DFT results

HSE06 hybrid DFT predicts that a Si vacancy near the interface of SiO2 on Si(111) (1.9 Å into the Si from interface 1, at a site bonded to 4 Si) (remark: one site in one model; one charge is only metastable; this method missed its lab check) has an Et − Ev (+2/+1), Si of -0.12 eV, a trap depth below the Si conduction band, +2/+1 transition of 1.25 eV, an ε(+2/+1) − E_VBM, a-SiO₂ of 3.38 eV and a (+2/+1) charge transition level below the CBM of amorphous SiO₂ of 4.09 eV.